DFT results

## BaCr2As2 in I4/mmm, (101) surface, 11.4 Å film
DFT (r2SCAN) results
remark: not the ground state
electronic density of states near the Fermi level (within about 0.2 eV): 0.559 states/eV per atom
spin polarisation of the electronic states near the Fermi level: 2.86 %
max. atomic spin moment m$_{s}$: 3.267 Bohr magnetons